First-principles data

Formula	Case	Method	Remark	E_seg (best site, relative to the matching site in bulk RuAl, negative if bound) [eV]
CsCl-type RuAl Σ3 (112)[11̄0] symmetric tilt boundary with Ti replacing Al	boundary loaded with 1.15 solute atoms per nm²	PBEsol	not checked against measurements	-0.13